formula & symmetry & case & functional & remark & result & measured \\
\hline
ZrGe4SiN8 & I-4, No. 82 & - & PBEsol & doubtful & harmonic average of the effective mass of holes over crystal directions 2.639 m0 & - \\
double perovskite Sr2AlTaO6 & Fm-3m, No. 225 & under biaxial strain of +1.5% in the (110) plane & mBJ & - & harmonic average of the effective mass of holes over crystal directions 1.380 m0; optical transition energy (median) 10.50 eV & - \\
C7H5NO5 & P-1, No. 2 & - & rVV10 & doubtful: the cell isn't fully relaxed & harmonic average of the effective mass of holes over crystal directions 2.886 m0 & - \\
Al3GaO4 & C2 & -2% biaxial strain in the (001) plane & vdW-DF3-opt2 & - & harmonic average of the effective mass of holes over crystal directions 1.088 m0 & - \\
WMoS3Se & - & 2D slab & r2SCAN & doubtful & harmonic average of the effective mass of holes over crystal directions 2.808 m0 & - \\
Cs2BaCd2Se4 & C2/m, No. 12 & - & TASK & doubtful & harmonic average of the effective mass of holes over crystal directions 1.325 m0 & - \\
Pb2Cd2SSe3 & Cm & - & GLLB-SC & - & harmonic average of the effective mass of holes over crystal directions 0.529 m0 & - \\
CaBAsO5 & P3121 & on the lattice of CaBPO5 & LAK & doubtful & harmonic average of the effective mass of holes over crystal directions 1.368 m0 & - \\
GeSe2 & P3121 & - & r2SCAN & - & harmonic average of the effective mass of holes over crystal directions 0.825 m0 & - \\
Sc3InAlN5 & R3m, No. 160 & - & r2SCAN & - & harmonic average of the effective mass of holes over crystal directions 0.652 m0 & - \\
Sr3SnTe4 & Pmm2, No. 25 & - & r2SCAN & - & harmonic average of the effective mass of holes over crystal directions 0.441 m0 & - \\
wurtzite CdTe & - & - & GLLB-SC & - & harmonic average of the effective mass of holes over crystal directions 0.244 m0 & CdTe (zincblende, F-43m): hole mass = 0.75 m_e \\